r²SCAN run on ordered Sr₀.₅Ca₀.₅Ga (space group #63) finished: DOS at EF = 0.92 per eV per atom
r²SCAN run on BaCaSn6 (space group P-6m2) finished: DOS at EF = 0.38 per eV per atom
r²SCAN run on Sc₂ZrFe₄Ge₄ (space group #71) finished: DOS at EF = 0.48 per eV per atom
r²SCAN run on La2ZnGa3 (space group Fmmm) finished: DOS at EF = 0.55 per eV per atom
r²SCAN run on Sc2FePt9 (space group P4/mmm) finished: DOS at EF = 0.62 per eV per atom
r2SCAN+rVV10 run on MgAlC (space group #166) finished: DOS at EF = 0.072 per eV per atom
r²SCAN run on Sc2PtCu2AuAl2 (space group P-4m2) finished: DOS at EF = 0.47 per eV per atom
r²SCAN run on Ta3NbPt (space group P21/m) finished: DOS at EF = 0.63 per eV per atom
r²SCAN run on ZrNb₂Ga₂ (space group #127) finished: DOS at EF = 0.61 per eV per atom
r²SCAN run on RhPd₆Zn₅ (space group #65) finished: DOS at EF = 0.42 per eV per atom
r²SCAN run on La₂Pd₃CuAs₄ (space group #115) finished: DOS at EF = 0.31 per eV per atom
r²SCAN run on Y₅Al₂ (space group #72) finished: DOS at EF = 0.82 per eV per atom
r²SCAN run on Ti₃NbNi₁₂ (space group #123) finished: DOS at EF = 0.69 per eV per atom
r²SCAN run on Ba2PtGe3 (space group Fmmm) finished: DOS at EF = 0.49 per eV per atom
r²SCAN run on Hf2TaIn (space group P4/mmm) finished: DOS at EF = 0.79 per eV per atom
r²SCAN run on perovskite-type Sc₃InB finished: DOS at EF = 0.83 per eV per atom